Computed values

- CaS(100) (Fm-3m) with a TaAs(103) (I4_1md) overlayer, fit 2: r2SCAN+rVV10 with HSE06 band edges (remark: this method failed a lab check: a barrier's change between two metals on one substrate) electron barrier 1.60 eV, hole barrier 1.80 eV
- 1L-AlOCl/1L-InSe: r2SCAN+rVV10 with HSE06 band edges electron barrier from the lower sheet into the upper 2.68 eV